Task: estimate the r2SCAN+rVV10 result for BiTl (P3m1, trigonal).
Answer: K_0 33 GPa

Q: What does r²SCAN give for K6AlO3 (P-1)?
A: The ρ is 1.30 g/cm³, the E_hull (compound itself excluded from the hull) is 50 meV atom⁻¹, the crystal binding energy relative to isolated atoms is 3.19 eV per atom and the total DOS at the Fermi energy is 0.29 per eV per atom.

Q: What does G0W0 from r2SCAN give for BiSe2Sn (R-3m, rhombohedral)?
A: The hot-electron lifetime at 2 eV (G0W0) is 4.9 fs, the electron IMFP at 2 eV (G0W0) is 5.3 nm, the electron IMFP at 5 eV (G0W0) is 1.7 nm, the G0W0 hole lifetime at 2 eV is 14.0 fs and the inelastic scattering length of holes at 2 eV in the G0W0 approximation is 9.5 nm.

Q: What does r²SCAN give for N2W3 (R-3m, rhombohedral)?
A: The mean atomic volume is 11.3 Å3/atom.